Calculated properties

| compound | symmetry | case | theory | remark | result |
|---|---|---|---|---|---|
| β-Si$_3$N$_4$(0001) surface with 6.0 OH groups and 6.0 NH groups per nm² | - | etch step (*N)2(*NH)Si(OH) + H2O(g) → (*N)(*NH)Si(OH)2 + *NH (H2O breaking the Si-N back bond (to *N)), 1.50 nm² cell | transition-state theory on RPBE//r2SCAN+rVV10 | r2SCAN+rVV10 missed its lab check on barriers; the surface is metastable, as it has a lower form | log10 of the rate of crossing the barrier in s⁻¹ (from the gas at 1 Torr, per free site, 25 °C) -30.5; log10 of the rate of crossing the barrier in s⁻¹ (from the gas at 1 Torr, per free site, 250 °C) -16.7; log10 of the rate of crossing the barrier in s⁻¹ (from the gas at 1 Torr, per free site, 600 °C) -9.3; log10 of the rate constant of crossing the barrier in s⁻¹ (from the adsorbed state, 25 °C) -22.6 |
| CoCp2 adsorbed on bare Ti(0001) | - | coverage 0.84 per nm², intact | vdW-DF2 | partly dissociated, with a bond stretched by over 18% | shortest bond from adsorbate Co to surface Ti 2.38 Å |
| amorphous HfO$_2$ with 6.7 OH/nm² | - | reaction O-H* + Hf(OtBu)4 → O-Hf(OtBu)3* + tBuOH (Hf(OtBu)4 = tetrakis(tert-butoxo)hafnium) at a full inhibitor layer of trimethoxy(propyl)silane (bound by Si(nPr)(OMe)3 + H* → SiC5H13O2* + CH4O; 2.5 per nm²), less one molecule per cell,, 1.19 nm² cell | HSE06-D3(BJ)//r2SCAN+rVV10 | not checked against measurements; from a constrained structure, not a true saddle; one patch of a glass that a learned potential made; the top may be a constrained point on the way into the layer | transition-state energy (relative to the separated reactants) 0.09 eV; shift of the transition-state energy by the inhibitor (inhibited less uninhibited surface, each at its best site) 2.23 eV |
| 180° ferroelectric domain wall parallel to (010) in the polar orthorhombic (Pca2_1) phase of ZrO$_2$ | - | with the tetragonal pattern reversed and the polar layers in register, which is locally Pbca, strained across the polar axis by 0% along a and +3% along b | r2SCAN+rVV10 | not checked against measurements | calculated band gap (of a single domain, on the supercell's k-mesh) 4.31 eV; calculated band gap (with the walls, on the supercell's k-mesh) 4.19 eV; valence band edge relative to a single domain's -0.01 eV; conduction band edge relative to a single domain's -0.13 eV |
| aqueous reaction between the OH⁻ anion and SiH(SiH$_3$)$_2$-H (a cluster analogue of silicon) that breaks the Si–H bond | - | 2 further explicit waters, etchant at 1 mol/L, associative path | PBE0-D3(BJ)/SMD//B3LYP-D4 | this method missed its lab check | Gibbs energy of the reactant complex relative to the separated reactants (25 °C) 31.9 kJ/mol; Gibbs energy of the first transition state relative to the separated reactants (Si-O forms, 25 °C) 41.4 kJ/mol; Gibbs energy of the first intermediate relative to the separated reactants (adduct, 25 °C) 26.0 kJ/mol; Gibbs energy of the second intermediate relative to the separated reactants (with the bond broken and a new group on the center, 25 °C) 43.0 kJ/mol; Gibbs energy of the product complex relative to the separated reactants (25 °C) -53.6 kJ/mol |
| amorphous InGaZnO$_4$ | - | O atom (bonded to 1 In, 1 Ga and 1 Zn; 3.86 Å from the defect) at interstitial H (charge -1; as H on metal; nearest metals In at 1.9 Å, In at 2.2 Å, Ga at 2.6 Å, Ga at 2.6 Å and Zn at 2.8 Å) | HSE06 on r2SCAN geometries | such values missed their lab check; a learned potential made the glass; usually not the lowest form at this charge | quadrupole coupling C_Q of ¹⁷O 4.29 MHz |
| Si dangling bond backed by two C and one N near the nitrided SiO2/4H-SiC(11-20) interface | - | 0.6 Å into the 4H-SiC from interface 1, total charge -1, reaction: Si-H + H in a bond of the channel → bare Si + H2 | HSE06 | one path at one site in one model; this method missed its lab check | reaction energy (final less initial state) -1.30 eV |
| near-interface regular In–O bond, a-Al$_2$O$_3$ on a-InGaZnO$_4$ | - | 3.3 Å into the amorphous InGaZnO4 from interface 2, total charge 0, reaction: In-O + NH3 → In-NH2 + H-O | HSE06 | one path at one site in one model; not checked against measurements | energy of the initial state relative to the neutral site alone and NH3 in the gas 0.42 eV; energy of the transition state relative to the neutral site alone and NH3 in the gas 1.39 eV; energy of the final state relative to the neutral site alone and NH3 in the gas 0.88 eV |
| Ru(EtCp)2 adsorbed on Ru(0001) precovered with 7.5 O per nm² | - | 1.59 nm² cell | rev-vdW-DF2 | - | net Bader charge on the adsorbate 0.35 e; work function change on adsorption -1.65 eV; highest harmonic wavenumber of the adsorbate 3154 cm-1 |
| bare Cu(100) | - | ordered monolayer of the phosphonic acid C8H19O3P (R-PO(OH)2 → RPO3* + H2, R = octyl), 3.94 molecules per nm², 1 per cell | rev-vdW-DF2 | this kind of calculation missed its lab check | monolayer thickness (from the uncoated surface's top atom to the molecules', not counting H) 10.2 Å |
| I2 stacking fault on (0001) in a random wurtzite Ga0.917Sc0.083N alloy | - | without segregation | r2SCAN | this method missed its lab check | fault energy 91.2 mJ/m² |
| clean Ge(001)-2×1 | - | reaction P (adatom) + Ge (top layer) → P (top layer) + Ge (adatom) (incorporation of an adatom), 2.56 nm² cell | r2SCAN+rVV10 | not checked against measurements | incorporation energy (negative if favourable) -0.26 eV |
| AlNi | Pm-3m, #221 | vacancy-assisted cobalt migration, on Al's site, paired with a vacancy of Al | optB86b-vdW on r2SCAN geometries | not checked against measurements; an upper bound; activation energies built on it missed their lab check | migration barrier (in all three dimensions) 1.81 eV; top of the highest hop in which the guest moves (above the lowest guest-vacancy pair) 1.00 eV |
| ZnO | - | $\mathrm{N_{O}}$, charge +1, spin 1, about C1 symmetry, nucleus: Zn with 3 O at 1.92 Å and 1 N at 2.19 Å, 2.19 Å from the atom with the most spin, mean of 2 alike | r2SCAN on HSE06 geometries | this charge is never the stable one | quadrupole coupling eQVzz/h of ⁶⁷Zn 42.6 MHz; net spin on the atom (in its Voronoi cell) 0.054 electrons |
| CoSi | P2$_1$3, #198 | $\mathrm{Si_{Co}}$ | r2SCAN + dilute-defect thermodynamics | not checked against measurements | effective (Arrhenius) formation energy at 300 °C (stoichiometric crystal) 3.86 eV; effective (Arrhenius) formation energy at 300 °C (0.2 at.% excess Co) 4.96 eV; effective (Arrhenius) formation energy at 300 °C (0.2 at.% excess Si) 1.65 eV |
| amorphous gallium zinc oxide (Ga:Zn = 5:1 in atomic ratio) with interstitial hydrogen | - | mean over sites | HISS + transition-state theory with r2SCAN prefactors | a learned potential made the glass; not checked against measurements | log10 of the lowest-barrier hop's rate per second (charge -1, H moves among the metals, at 100 °C) 1.9; log10 of the lowest-barrier hop's rate per second (charge -1, H moves among the metals, at 250 °C) 5.1; log10 of the lowest-barrier hop's rate per second (charge -1, H moves among the metals, at 400 °C) 6.9 |
| the reaction CoH(PF3)2* → Co(PF3)2* + H* on Co(0001) | - | - | rev-vdW-DF2 | this method missed its lab check | activation barrier from the adsorbed reactant 0.37 eV |
| SiCl$_2$SiCl$_3$* → SiCl$_3$* + SiCl$_2$* on the Si-terminated C49-TiSi$_2$(021) surface (a < c < b) | - | - | harmonic transition-state theory on optB88-vdW//rev-vdW-DF2 | the same calculation in rev-vdW-DF2 missed its lab check on barriers | log10 of the forward rate constant in s⁻¹ (200 °C) 5.9; log10 of the forward rate constant in s⁻¹ (300 °C) 7.1; log10 of the forward rate constant in s⁻¹ (400 °C) 8.0; log10 of the backward rate constant in s⁻¹ (300 °C, per site at unit coverages) 2.4 |
| reactant complex of the gas-phase reaction Ru(C2H5)Cp(CO) + SiF(OH)(OSiH3)2 → RuH(OSiF(OSiH3)2)(C2H5)Cp(CO) | - | singlet; second reactant: a molecular model of a silanol beside a fluoride; surface modeled: silica | PBE0-D3(BJ)//ωB97X-D3(BJ) | not checked against measurements | enthalpy at 298 K relative to the separated reactants -43.1 kJ/mol |
| HCOOH adsorbate on a bare β-Ga$_2$O$_3$(010) slab | - | coverage 0.73 per nm², reacted: split into CHO2 (on Ga) and H (on O), 1 O-H bond opened | RPBE-D3//r2SCAN+rVV10 | the surface is metastable, as it has a lower form; other products may be lower | reactive adsorption energy from the gas (negative if exothermic) -2.57 eV |
| low-cristobalite SiO$_2$(101) surface with 4.9 F per 100 Å² | - | etch step (*O)2SiF2 + CF4(g) → (*O)SiF3 + *OCF3 (CF4 breaking the Si-O back bond; once the site has reacted with 1 HF), 1.63 nm² cell | HSE06-D3(BJ)//r2SCAN+rVV10 with a ωB97M-V cluster correction | r2SCAN+rVV10 missed its lab check on barriers | activation barrier (from the adsorbed state) 3.53 eV; transition-state energy (relative to the separated reactants) 3.36 eV; reverse barrier 2.71 eV; overall barrier (largest rise from any state to a later one) 3.53 eV |
| antipolar orthorhombic (Pbca) ZrO$_2$ doped with 6.25 cat.% Gd, charge-compensated by oxygen vacancies on 1.56% of the O sites | - | clamped to the polar phase's (001) plane at -3% biaxial strain, in its own lowest orientation, one quasi-random Zr30Gd2O63 cell | r2SCAN | not checked against measurements | shortest edge of the pseudocubic cell 4.946 Å; middle edge of the pseudocubic cell 5.133 Å; longest edge of the pseudocubic cell 5.337 Å |
| amorphous In-Zn oxide (In:Zn = 1:1) | - | O atom (bonded to 3 In at 2.06 to 2.14 Å), defect-free, quenched sample 2 | r2SCAN | such values missed their lab check; a learned potential made the glass | quadrupole coupling C_Q of ¹⁷O 4.87 MHz; field-gradient asymmetry η 0.56 |
| reaction [TiO(H$_2$O)$_5$]²⁺ + C$_2$H$_2$O$_4$ ⇌ [TiO(C$_2$H$_2$O$_4$)(H$_2$O)$_4$]²⁺ + H$_2$O in aqueous solution | - | ligand, in any protonation state: oxalate | r2SCAN-D4/SMD//B3LYP-D4 with 12 explicit outer waters | not checked against measurements, and ωB97M-V/SMD's mean absolute error on binding constants is 1.8 log units; a structure keeps a stray imaginary mode | log10 of the equilibrium constant at 25 °C 2.3 |
| CH$_3$CH(CH$_3$)OH* → CH$_3$C(CH$_3$)OH* + H* on Ni(111) | - | - | optB88-vdW//rev-vdW-DF2 | the same calculation in rev-vdW-DF2 missed its lab check | activation barrier from the adsorbed reactant 0.99 eV; energy of the transition state relative to the gas-phase reactant 0.18 eV |
| Σ11 (77-1)/(-5-57)[1-10] asymmetric tilt grain boundary in diamond-cubic Si | - | - | PBEsol | not checked against measurements; a lower structure may exist; may depend on the cell's size | grain boundary energy 0.498 J/m² |
| DEA reaction of an isolated Au(PF$_3$) molecule yielding Au⁻ and neutral PF$_3$ | - | - | r2SCAN-D4//ωB97X-D3(BJ) | not checked against measurements | thermochemical threshold energy at 0 K -1.11 eV |
| nonpolar layered hexagonal Al$_{0.67}$Sc$_{0.33}$N in which the layers are held flat, calcium substitutes for 12.5% of the cations and 4.17% of the nitrogen sites are left empty to compensate | - | stress-free, one quasi-random Al26Sc16Ca6N46 cell | HSE06 on r2SCAN+rVV10 geometries | not checked against measurements | energy relative to the wurtzite phase 44.4 meV per formula unit |
| a Ga dangling bond (backed by three As) with Si in place of the Ga near the interface of Al2O3 on In0.5Ga0.5As(110) | - | 0.8 Å into the In0.5Ga0.5As from interface 2, the lower (110) face of In0.5Ga0.5As against Al2O3 | HSE06 | one site in one model; shallow levels aren't counted | stable charge with the Fermi level at the VBM of In0.5Ga0.5As 2 e; stable charge with the Fermi level at the CBM of In0.5Ga0.5As 0.00 e |
| gallium–palladium neutral-atom pair in isolation | - | lowest electronic state found, head-on collision, by centre-of-mass energy | scalar-relativistic Hartree-Fock | not checked against measurements | distance of closest approach (at 1 eV) 1.874 Å; distance of closest approach (at 3 eV) 1.775 Å; distance of closest approach (at 10 eV) 1.572 Å; distance of closest approach (at 30 eV) 1.355 Å; distance of closest approach (at 100 eV) 1.102 Å; distance of closest approach (at 300 eV) 0.857 Å |
| GaN in the NaCl (B1) structure containing 16.7% zinc and 8.33% niobium on the metal sites | - | stress-free, one quasi-random Ga36Zn8Nb4N48 cell | HSE06 on r2SCAN+rVV10 geometries | not checked against measurements | highest filled level relative to the wurtzite phase's (aligned at the anions) -0.22 eV; lowest empty level relative to the wurtzite phase's (aligned at the anions) -0.22 eV |
| CF$_3$OCH$_2$ + H⁺ + 2e⁻ channel in the electron ionization of gas-phase CF$_3$OCH$_3$ | - | parent molecule: methyl trifluoromethyl ether | B2GP-PLYP-D3(BJ)//ωB97X-D3(BJ) | this method's mean absolute error is over its lab check's limit | thermochemical threshold energy at 0 K 17.77 eV |